DFT results

According to DFT (PBEsol), NaCl-type RbH (biaxial ε_∥ = +1.5%, (001) plane) has an effective mass of electrons of 0.46 m_0.
According to DFT (PBEsol), ordered Ga₀.₇₅Al₀.₂₅As (space group #6) (biaxial ε_∥ = +2%, (001) plane) (remark: doubtful) has an effective mass of electrons of 0.08 m_0.
According to DFT-LDA, Ga5Al3S8 (space group P3m1) has an effective mass of electrons of 0.64 m_0.
According to DFT (PBEsol), In₂GeSiO₇ (space group #8) has an effective mass of electrons of 0.29 m_0.
At the DFT-LDA level, Al₂In₄P₃Sb₃ (space group #8) (remark: doubtful: the gap is so narrow that the bands may be inverted) shows an effective mass of electrons of 0.05 m_0.
At the DFT (PBE) level, ordered Sn₀.₇₅Si₀.₂₅O₂ (space group #65) (ε_[001] = +3%, uniaxial) shows an effective mass of electrons of 0.18 m_0.
According to DFT (PBEsol), In₂AgRbBr₈ (space group #2) (under 2 GPa) has an effective mass of electrons of 0.34 m_0.
At the GFN1-xTB (tight binding) level, ordered Si₀.₅Ge₀.₅ (space group #160) (biaxial ε_∥ = +0.5%, (112̄0) plane) (remark: doubtful: the gap is so narrow that the bands may be inverted) shows an effective mass of electrons of 0.31 m_0.
According to rev-vdW-DF2, Cd₃Br₄Cl₂ (space group #2) (biaxial ε_∥ = -1.2%, (100) plane) has an effective mass of electrons of 0.28 m_0.
According to r2SCAN meta-GGA, B₂NP (space group #156) has an effective mass of electrons of 0.41 m_0.
At the mBJ level, Al₂GaB₃N₆ (space group #156) (+3% shear, axes [112̄0] and [11̄00]) shows an effective mass of electrons of 0.69 m_0.
At the DFT (PBEsol) level, Ge₂SnN₄ (space group #11) shows an effective mass of electrons of 0.19 m_0.
According to DFT (PBE), YSc2In2N5 (space group R3m) has an effective mass of electrons of 0.56 m_0.
At the DFT (PBEsol) level, TaAlSr₂S₆ (space group #12) shows an effective mass of electrons of 0.42 m_0.
At the DFT (PBE) level, AlInO₃ (space group #155) shows an effective mass of electrons of 0.25 m_0.
According to DFT (PBEsol), Zn₂LiNa₃S₄ (space group #44) (+2.4% uniaxial deformation along [100], cell otherwise fixed) has an effective mass of electrons of 0.22 m_0.
According to r²SCAN+rVV10, ordered GaP₀.₂₅As₀.₇₅ (space group #38) (biaxial ε_∥ = +1.5%, (001) plane) has an effective mass of electrons of 0.07 m_0. Measurements on GaP0.25As0.75 (alloy, F-43m) find an electron mass of 0.15 m_e (5.7e+18 carriers per cm³, 300 K, n-type, reflectivity and Faraday rotation).
According to vdW-DF-C09, ScIn2Al3N6 (space group P3m1) has an effective mass of electrons of 0.23 m_0.
According to DFT (PBE), a nanosheet of Sn₂SiGeSe₈ (biaxial in-plane strain ε = +2.4%) (remark: doubtful: the gap is so narrow that the bands may be inverted) has an effective mass of electrons of 0.55 m_0.
At the rev-vdW-DF2 level, Zn₃SeTe₂ (space group #119) (ε_[001] = -1.2%, uniaxial) shows an effective mass of electrons of 0.08 m_0.
According to r²SCAN+D3(BJ), GeSn₂N₄ (space group #11) (+3.6% shear, axes [100] and [010]) has an effective mass of electrons of 0.15 m_0.
According to r2SCAN meta-GGA, ScInO3 (space group R32) has an effective mass of electrons of 0.37 m_0.
According to DFT-LDA, ScAlBN3 (space group P3m1) (remark: doubtful) has an effective mass of electrons of 2.26 m_0.
At the PBE+D3(BJ) level, HgCd₂S₂Se (space group #156) (remark: doubtful: the gap is so narrow that the bands may be inverted) shows an effective mass of electrons of 0.04 m_0.
According to PBE+D3, CdSnO3 (space group Pnma) has an effective mass of electrons of 0.13 m_0.
According to DFT (PBEsol), Al2S3 (space group Cc) (-1.5% biaxial strain in the (001) plane) has an effective mass of electrons of 0.47 m_0.
According to DFT (PBE), ordered Sn₀.₂₅Si₀.₇₅O₂ (space group #12) has an effective mass of electrons of 0.35 m_0.
At the WC level, MoWO6 (space group P4mm) (-1.2% biaxial strain in the (110) plane) (remark: doubtful: the gap is so narrow that the bands may be inverted) shows an effective mass of electrons of 0.39 m_0.
According to DFT-LDA, Al₂Cs₂Br₃Cl₃ (space group #42) has an effective mass of electrons of 0.33 m_0.
At the WC level, AlScO₃ (space group #140) (under 16 GPa) shows an effective mass of electrons of 1.06 m_0.
According to MS2, HfZr2SiO8 (space group C2/m) (-3% uniaxial strain along [100], other dimensions held) has an effective mass of electrons of 0.68 m_0.
At the GFN1-xTB (tight binding) level, ordered Sn₀.₂Si₀.₈C (space group #119) (+1.12% shear, axes [110] and [001]) shows an effective mass of electrons of 0.44 m_0.